NH$_2$/NH$_3$-terminated AlN(0001) (3:1, one adsorbate on each top Al atom), surface Al atom (bonded to 4 N; 1.8 Å below the surface's top heavy atom; one of 12 alike) by r2SCAN ΔSCF on r2SCAN+rVV10 geometries (remark: its lab check passed, but had no case like this; the slab has an unscreened polarization field; the slab's own field lowers the top's lines by roughly 0.55 eV against the substrate's) → core-level Al 2p3/2 binding-energy shift (relative to the substrate's own line) -0.36 eV, initial-state part of the Al 2p3/2 shift (relative to the substrate's own line) -0.54 eV